{"compound": "ordered Na0.5Li1.5SrO2", "space_group": "Cm, No. 8", "method": "r²SCAN", "V/N [Å3/atom]": 12.9}
{"compound": "ZrHfGa6", "space_group": "P4/mmm", "method": "PET-OMat-S (machine-learned potential)", "C44 [GPa]": 34.89, "isotropic Poisson ratio (VRH)": 0.329, "polycrystalline P-wave velocity [km s⁻¹]": 4.108, "S-wave velocity of the polycrystalline material [km s⁻¹]": 2.074, "elastic-constant Debye temperature T_D [K]": 266.9}
{"compound": "InGa2P3", "space_group": "C2/m", "method": "PET-OMAD-S (machine-learned potential)", "ΔE_f [eV/atom]": -0.21}
{"compound": "Nb2AuC", "space_group": "P63/mmc, No. 194", "method": "PBEsol", "remark": "without LO-TO splitting", "ω_max(Γ) [cm⁻¹]": 661}
{"compound": "LiZrIrPb", "space_group": "F-43m, No. 216", "method": "r²SCAN", "remark": "doubtful: two programs disagree under PBEsol", "average electron effective mass [mₑ]": 0.84}
{"compound": "Ti2NbTe2", "space_group": "I4/mmm, No. 139", "method": "rVV10", "V/N [Å3/atom]": 22.7}
{"compound": "Ta3Mo5", "space_group": "P4/mmm, No. 123", "method": "r2SCAN+D3(BJ)+SOC", "ΔE_f [eV/atom]": -0.20}
{"compound": "VTiCN", "space_group": "I41md, No. 109", "method": "mBEEF", "ΔE_f [eV/atom]": -1.09}